r2SCAN+D4 run on SeTa₂ in P4/ncc, no. 130 finished: magnetic moment = 0.00 μB per atom